Calculated properties

Formula	Symmetry	Theory	Remark	net spin moment [Bohr magnetons per atom]
15R-zinc sulphide	-	HSE06	-	0.00
Sc4N3	R-3m	r2SCAN	-	0.00
BaNd2Sc2O7	P42/mnm, tetragonal	r2SCAN+rVV10	4f moments left out	0.00
SrLa2Se4	I-42d, tetragonal	r2SCAN+rVV10	-	0.00